Calculations on YZr3C2S2 [P3m1] with r2SCAN meta-GGA yield a V_zz(Y) of -1.56 ×10²¹ V/m² and an asymmetry parameter η of the Y EFG tensor of 0.00.
Calculations on Ti5Ru6Ga [Immm] with r2SCAN meta-GGA yield a V_zz(Ga) of -0.22 ×10²¹ V/m², an asymmetry parameter η of the Ga EFG tensor of 0.36, a magnitude of C_Q(Ga) of 0.916 MHz and a highest Ga NQR frequency of 0.468 MHz.
Calculations on RaCuFeCmO5 [No. 99] with r2SCAN+U yield a V_zz(Ra) of 19.1 ×10²¹ V/m², an asymmetry parameter η of the Ra EFG tensor of 0.03, a V_zz(Cu) of -9.94 ×10²¹ V/m², an asymmetry parameter η of the Cu EFG tensor of 0.00, a magnitude of C_Q(Cu) of 52.9 MHz and a highest Cu NQR frequency of 26.4 MHz.
With r2SCAN meta-GGA, we obtain for Co1 Cu1 Si2 Y1 [No. 119] a V_zz(Cu) of -0.88 ×10²¹ V/m², an asymmetry parameter η of the Cu EFG tensor of 0.00, a magnitude of C_Q(Cu) of 4.70 MHz, a highest Cu NQR frequency of 2.35 MHz, a V_zz(Si) of 1.39 ×10²¹ V/m² and an asymmetry parameter η of the Si EFG tensor of 0.69.
Calculations on Cs2Au2VTe4 [C222] with r2SCAN+rVV10 yield a V_zz(Cs) of -4.20 ×10²¹ V/m², an asymmetry parameter η of the Cs EFG tensor of 0.34, a magnitude of C_Q(Cs) of 0.348 MHz, a highest Cs NQR frequency of 0.074 MHz, a V_zz(V) of 1.62 ×10²¹ V/m² and an asymmetry parameter η of the V EFG tensor of 0.18.
Calculations on low-temperature argyrodite Cu8GeS6 with r2SCAN meta-GGA yield a V_zz(Ge) of 2.89 ×10²¹ V/m², an asymmetry parameter η of the Ge EFG tensor of 0.37, a magnitude of C_Q(Ge) of 13.7 MHz and a highest Ge NQR frequency of 2.26 MHz.
With r2SCAN meta-GGA, we obtain for La3Cu2Ga7 [R-3m] a V_zz(Cu) of -0.42 ×10²¹ V/m², an asymmetry parameter η of the Cu EFG tensor of 0.00, a magnitude of C_Q(Cu) of 2.21 MHz and a highest Cu NQR frequency of 1.11 MHz.
Calculations on B6 Lu2 Re1 [No. 55] with r2SCAN meta-GGA yield a V_zz(Re) of 10.3 ×10²¹ V/m², an asymmetry parameter η of the Re EFG tensor of 0.04, a magnitude of C_Q(Re) of 484 MHz and a highest Re NQR frequency of 145 MHz.
With r2SCAN meta-GGA, we obtain for B2 Eu2 Mg1 O6 [No. 12] a V_zz(Eu) of 11.7 ×10²¹ V/m², an asymmetry parameter η of the Eu EFG tensor of 0.04, a magnitude of C_Q(Eu) of 256 MHz, a highest Eu NQR frequency of 76.9 MHz, a V_zz(Mg) of 0.96 ×10²¹ V/m² and an asymmetry parameter η of the Mg EFG tensor of 0.70.
Calculations on Cu3 Mn1 Pd3 [No. 176] with r2SCAN meta-GGA yield a V_zz(Mn) of 1.93 ×10²¹ V/m², an asymmetry parameter η of the Mn EFG tensor of 0.00, a magnitude of C_Q(Mn) of 15.4 MHz, a highest Mn NQR frequency of 4.61 MHz, a V_zz(Pd) of 3.74 ×10²¹ V/m² and an asymmetry parameter η of the Pd EFG tensor of 0.35.
With r2SCAN+rVV10, we obtain for Co1 P1 Sr1 [No. 129] a V_zz(Sr) of -4.42 ×10²¹ V/m², an asymmetry parameter η of the Sr EFG tensor of 0.00, a magnitude of C_Q(Sr) of 32.6 MHz, a highest Sr NQR frequency of 5.43 MHz, a V_zz(Co) of -2.21 ×10²¹ V/m² and an asymmetry parameter η of the Co EFG tensor of 0.00.
Calculations on MgRh5Al6 [Immm] with r2SCAN meta-GGA yield a V_zz(Mg) of -0.22 ×10²¹ V/m², an asymmetry parameter η of the Mg EFG tensor of 0.56, a magnitude of C_Q(Mg) of 1.06 MHz and a highest Mg NQR frequency of 0.301 MHz.
With r2SCAN meta-GGA, we obtain for Bi1 Cr1 Mo1 Na1 O8 [No. 82] a V_zz(Na) of 0.00 ×10²¹ V/m², a V_zz(Bi) of -8.93 ×10²¹ V/m², an asymmetry parameter η of the Bi EFG tensor of 0.00, a magnitude of C_Q(Bi) of 91.1 MHz, a highest Bi NQR frequency of 15.2 MHz and a V_zz(Cr) of 3.72 ×10²¹ V/m².
Calculations on Li2ScIrO6 [P21/c] with r2SCAN meta-GGA yield a V_zz(Li) of -0.11 ×10²¹ V/m², an asymmetry parameter η of the Li EFG tensor of 0.58, a magnitude of C_Q(Li) of 0.103 MHz, a highest Li NQR frequency of 0.054 MHz, a V_zz(Sc) of 1.82 ×10²¹ V/m² and an asymmetry parameter η of the Sc EFG tensor of 0.56.
Calculations on Cs2 Hg2 I6 Th1 [No. 12] with r2SCAN+rVV10 yield a V_zz(Cs) of -3.07 ×10²¹ V/m², an asymmetry parameter η of the Cs EFG tensor of 0.49, a magnitude of C_Q(Cs) of 0.255 MHz, a highest Cs NQR frequency of 0.053 MHz, a V_zz(Th) of 9.36 ×10²¹ V/m² and an asymmetry parameter η of the Th EFG tensor of 0.72.
Calculations on Ga2 Mn1 Sc8 [No. 71] with r2SCAN meta-GGA yield a V_zz(Mn) of -1.45 ×10²¹ V/m², an asymmetry parameter η of the Mn EFG tensor of 0.25, a magnitude of C_Q(Mn) of 11.5 MHz, a highest Mn NQR frequency of 3.42 MHz, a V_zz(Ga) of 4.01 ×10²¹ V/m² and an asymmetry parameter η of the Ga EFG tensor of 0.92.
With r2SCAN meta-GGA, we obtain for Cl2 F4 Rb2 Tc1 [No. 12] a V_zz(F) of 11.1 ×10²¹ V/m² and an asymmetry parameter η of the F EFG tensor of 0.10.
With r2SCAN meta-GGA, we obtain for ordered Hf0.5Ti1.5Al [No. 164] a V_zz(Hf) of -3.25 ×10²¹ V/m², an asymmetry parameter η of the Hf EFG tensor of 0.00, a magnitude of C_Q(Hf) of 265 MHz, a highest Hf NQR frequency of 56.7 MHz, a V_zz(Al) of 1.00 ×10²¹ V/m² and an asymmetry parameter η of the Al EFG tensor of 0.00.
With r2SCAN+rVV10, we obtain for C6H16F6N2OTi [P-1] a V_zz(O) of -13.4 ×10²¹ V/m², an asymmetry parameter η of the O EFG tensor of 0.83, a magnitude of C_Q(O) of 8.31 MHz and a highest O NQR frequency of 2.26 MHz.
Calculations on Ac1 O3 V1 [No. 74] with r2SCAN+U yield a V_zz(Ac) of 13.2 ×10²¹ V/m², an asymmetry parameter η of the Ac EFG tensor of 0.57, a V_zz(V) of 6.46 ×10²¹ V/m², an asymmetry parameter η of the V EFG tensor of 0.79, a magnitude of C_Q(V) of 8.13 MHz and a highest V NQR frequency of 1.62 MHz.
With r2SCAN meta-GGA, we obtain for NaBaFeH6 [F-43m] a V_zz(Na) of 0.093 ×10²¹ V/m², an asymmetry parameter η of the Na EFG tensor of 0.00, a magnitude of C_Q(Na) of 0.233 MHz, a highest Na NQR frequency of 0.116 MHz, a V_zz(Ba) of 1.41 ×10²¹ V/m² and an asymmetry parameter η of the Ba EFG tensor of 0.00.
With r2SCAN meta-GGA, we obtain for Fe1 Ru4 V3 [No. 166] a V_zz(Fe) of 0.43 ×10²¹ V/m² and an asymmetry parameter η of the Fe EFG tensor of 0.00.
With r2SCAN+U, we obtain for Sr6Mn2RuO12 [C2/m] a V_zz(Mn) of 1.23 ×10²¹ V/m², an asymmetry parameter η of the Mn EFG tensor of 0.12, a magnitude of C_Q(Mn) of 9.80 MHz, a highest Mn NQR frequency of 2.93 MHz, a V_zz(Ru) of -0.46 ×10²¹ V/m² and an asymmetry parameter η of the Ru EFG tensor of 0.99.
Calculations on RaSb2Cl12 [P1] with r2SCAN+rVV10 yield a V_zz(Ra) of 4.64 ×10²¹ V/m² and an asymmetry parameter η of the Ra EFG tensor of 0.37.
Calculations on Rb1 Sb3 Se5 [No. 14] with r2SCAN+rVV10 yield a V_zz(Rb) of 3.05 ×10²¹ V/m², an asymmetry parameter η of the Rb EFG tensor of 0.54, a magnitude of C_Q(Rb) of 9.84 MHz and a highest Rb NQR frequency of 5.16 MHz.
Calculations on Sr5GeSi2 [I4/mcm] with r2SCAN meta-GGA yield a V_zz(Ge) of -0.83 ×10²¹ V/m², an asymmetry parameter η of the Ge EFG tensor of 0.00, a magnitude of C_Q(Ge) of 3.94 MHz, a highest Ge NQR frequency of 0.657 MHz, a V_zz(Si) of 2.90 ×10²¹ V/m² and an asymmetry parameter η of the Si EFG tensor of 0.10.
Calculations on In1 La2 Pd2 [No. 127] with r2SCAN meta-GGA yield a V_zz(La) of -2.20 ×10²¹ V/m², an asymmetry parameter η of the La EFG tensor of 0.37, a magnitude of C_Q(La) of 11.0 MHz, a highest La NQR frequency of 2.32 MHz, a V_zz(Pd) of 12.0 ×10²¹ V/m² and an asymmetry parameter η of the Pd EFG tensor of 0.58.
With r2SCAN+rVV10, we obtain for Cs1 I6 Na3 Rb2 [No. 12] a V_zz(Cs) of -5.36 ×10²¹ V/m², an asymmetry parameter η of the Cs EFG tensor of 0.29, a magnitude of C_Q(Cs) of 0.445 MHz, a highest Cs NQR frequency of 0.094 MHz, a V_zz(Rb) of -2.35 ×10²¹ V/m² and an asymmetry parameter η of the Rb EFG tensor of 0.14.
Calculations on As1 Fr1 Mn1 [No. 129] with r2SCAN+rVV10 yield a V_zz(Fr) of 4.61 ×10²¹ V/m², an asymmetry parameter η of the Fr EFG tensor of 0.00, a V_zz(Mn) of 2.61 ×10²¹ V/m², an asymmetry parameter η of the Mn EFG tensor of 0.00, a magnitude of C_Q(Mn) of 20.8 MHz and a highest Mn NQR frequency of 6.25 MHz.
With r2SCAN+U, we obtain for Mg1 O8 V4 [No. 6] a V_zz(Mg) of -1.95 ×10²¹ V/m², an asymmetry parameter η of the Mg EFG tensor of 0.41, a magnitude of C_Q(Mg) of 9.39 MHz and a highest Mg NQR frequency of 2.73 MHz.
With r2SCAN meta-GGA, we obtain for Ac1 Ir1 Na2 O6 [No. 14] a V_zz(Na) of 0.85 ×10²¹ V/m², an asymmetry parameter η of the Na EFG tensor of 0.94, a magnitude of C_Q(Na) of 2.14 MHz, a highest Na NQR frequency of 1.22 MHz, a V_zz(Ac) of -33.6 ×10²¹ V/m² and an asymmetry parameter η of the Ac EFG tensor of 0.68.
With r2SCAN meta-GGA, we obtain for Al1 Au3 Sc1 [No. 12] a V_zz(Sc) of -1.06 ×10²¹ V/m², an asymmetry parameter η of the Sc EFG tensor of 0.38, a magnitude of C_Q(Sc) of 5.64 MHz, a highest Sc NQR frequency of 1.19 MHz, a V_zz(Al) of -1.25 ×10²¹ V/m² and an asymmetry parameter η of the Al EFG tensor of 0.46.